Simulation summary

surface-hydroxylated m-HfO₂(001) (7.6 OH_br/nm²), reacted B2H6 (rearranged), coverage 0.95 per nm²; r2SCAN on r2SCAN+rVV10 geometries (remark: other products may be lower); shift of the vacuum level by the adsorbate (relative to the adsorbate-free surface) 0.50 eV